Calculations on an In atom (bonded to 6 O; 3.86 Å from the defect) at an O vacancy holding one H (charge -1; as H on metal; the missing O was bonded to 2 In and 1 Ga; nearest metals Ga at 1.8 Å, In at 2.2 Å, In at 2.5 Å, Ga at 3.2 Å and In at 3.5 Å) in low-density amorphous InGaZnO4 (5.24 g/cm³) with HSE06 on r²SCAN geometries (remark: such values missed their lab check, which had only other elements; a learned potential made the glass; metals trap two of the electrons, and in HSE06 such forms are almost never as stable as charge +1; includes a lasting rearrangement of the glass) yield a ¹¹⁵In nuclear quadrupole coupling constant (C_Q) of -151 MHz.